Computed values

According to PBEsol, Pt1 Rh4 Ta5 [P4/mmm, tetragonal] (remark: without LO-TO splitting) has a highest phonon wavenumber at q = 0 (without LO–TO splitting) of 201 cm^-1. According to PBEsol, Mg1 Pt2 Si2 Y1 [P-3m1, trigonal] (remark: without LO-TO splitting) has a highest phonon wavenumber at q = 0 (without LO–TO splitting) of 350 cm^-1. According to MACE-MPA-0 (machine-learned potential), Ag1 Al1 Co1 [I4mm, tetragonal] (remark: without LO-TO splitting) has a highest phonon wavenumber at q = 0 (without LO–TO splitting) of 269 cm^-1. According to PET-OMat-S (machine-learned potential), Al1 Ca1 Ga3 [I4mm, tetragonal] (remark: without LO-TO splitting) has a highest phonon wavenumber at q = 0 (without LO–TO splitting) of 322 cm^-1. According to MACE-MPA-0 (machine-learned potential), Cu2Ni3Sn2 [Cm] (remark: without LO-TO splitting) has a highest phonon wavenumber at q = 0 (without LO–TO splitting) of 260 cm^-1. At the MACE-MPA-0 (machine-learned potential) level, Ga3 In4 Se1 Te6 [P-1, triclinic] (remark: without LO-TO splitting) shows a highest phonon wavenumber at q = 0 (without LO–TO splitting) of 114 cm^-1. According to PBEsol, Hf1 N4 Ti2 Zr1 [P4mm, tetragonal] (remark: without LO-TO splitting) has a highest phonon wavenumber at q = 0 (without LO–TO splitting) of 625 cm^-1. At the PBEsol level, Fe2CoPdNi2 [C2/m] (remark: without LO-TO splitting) shows a highest phonon wavenumber at q = 0 (without LO–TO splitting) of 284 cm^-1. At the PET-OMAD-S (machine-learned potential) level, Hf1 Sc1 Zn2 [Fm-3m, cubic] (remark: without LO-TO splitting) shows a highest phonon wavenumber at q = 0 (without LO–TO splitting) of 231 cm^-1. According to PET-OMat-S (machine-learned potential), Al2 In1 Pd8 [C2/m, monoclinic] (remark: without LO-TO splitting) has a highest phonon wavenumber at q = 0 (without LO–TO splitting) of 300 cm^-1. According to PET-MAD-S 1.6 (machine-learned potential), InGa3AsSb3 [Cm] (remark: without LO-TO splitting) has a highest phonon wavenumber at q = 0 (without LO–TO splitting) of 173 cm^-1. According to SevenNet-l3i5 (machine-learned potential), Al1 In4 Ti5 [P4/mmm, tetragonal] (remark: without LO-TO splitting) has a highest phonon wavenumber at q = 0 (without LO–TO splitting) of 313 cm^-1. According to SevenNet-0 (machine-learned potential), La2 O6 Pt1 Zn1 [R-3, rhombohedral] (remark: without LO-TO splitting) has a highest phonon wavenumber at q = 0 (without LO–TO splitting) of 621 cm^-1. At the PET-MAD-S 1.6 (machine-learned potential) level, MoPt2Ag [P4/mmm] (remark: without LO-TO splitting) shows a highest phonon wavenumber at q = 0 (without LO–TO splitting) of 222 cm^-1. According to PET-OMAD-S (machine-learned potential), In1 Pt4 [I4/m, tetragonal] (remark: without LO-TO splitting) has a highest phonon wavenumber at q = 0 (without LO–TO splitting) of 168 cm^-1. According to SevenNet-l3i5 (machine-learned potential), SrIrZn2 [P63/mmc] (remark: without LO-TO splitting) has a highest phonon wavenumber at q = 0 (without LO–TO splitting) of 204 cm^-1. According to PET-MAD-S 1.6 (machine-learned potential), Al1 Ga1 Zn2 Zr2 [P-6m2, hexagonal] (remark: without LO-TO splitting) has a highest phonon wavenumber at q = 0 (without LO–TO splitting) of 349 cm^-1. At the rVV10 level, Ag1 Nb1 S4 Ta1 [P3m1, trigonal] (remark: without LO-TO splitting) shows a highest phonon wavenumber at q = 0 (without LO–TO splitting) of 403 cm^-1. According to PBEsol, Ca3 Ge2 In3 Ir1 [P-62m, hexagonal] (remark: without LO-TO splitting) has a highest phonon wavenumber at q = 0 (without LO–TO splitting) of 202 cm^-1. At the MACE-MPA-0 (machine-learned potential) level, Al1 As2 Ga4 P3 [R3m, rhombohedral] (remark: without LO-TO splitting) shows a highest phonon wavenumber at q = 0 (without LO–TO splitting) of 402 cm^-1. According to SevenNet-l3i5 (machine-learned potential), Au3Sn4 [C2/m] (remark: without LO-TO splitting) has a highest phonon wavenumber at q = 0 (without LO–TO splitting) of 122 cm^-1. At the PBEsol level, Pt5 Ta4 Zn1 [P4/mmm, tetragonal] (remark: without LO-TO splitting) shows a highest phonon wavenumber at q = 0 (without LO–TO splitting) of 204 cm^-1. According to PBEsol, Ba2SrCa [P4mm] (remark: without LO-TO splitting) has a highest phonon wavenumber at q = 0 (without LO–TO splitting) of 127 cm^-1. At the PBEsol level, Mg4 Rh5 Sc1 [P4/mmm, tetragonal] (remark: without LO-TO splitting) shows a highest phonon wavenumber at q = 0 (without LO–TO splitting) of 331 cm^-1.